Computed values

rev-vdW-DF2//r2SCAN+rVV10 run on Ge(100)-p(2×2) + 0.8 HF/nm², adsorbed on the bare buckled-dimer surface, reaction HF(g) → HF(surface, split or whole), cell area 1.28 nm² (remark: r2SCAN+rVV10 missed its lab check on metals) finished: cumulative average reaction energy up to this coverage, starting from zero = -1.27 eV